Simulation summary

LAK run on tetragonal HfTi₂ZrO (space group P4/mmm, No. 123) (remark: doubtful: it includes the strain energy of another functional's geometry) finished: enthalpy of mixing ΔH_mix from the Pm3̄m end members Hf₃ZrO and Ti₃ZrO = 14.83 meV per atom